First-principles data

SnPb3Se4 (Pm-3m, cubic) was studied in PBE0 (remark: doubtful: it includes the strain energy of another functional's geometry), where its mixing energy relative to PbSe and SnSe in the Fm-3m structure equals 1.775 meV/atom.
SnPbSe2 (P4/mmm, tetragonal) was studied in PBE0 (remark: doubtful: it includes the strain energy of another functional's geometry), where its mixing energy relative to PbSe and SnSe in the Fm-3m structure equals 12.52 meV/atom.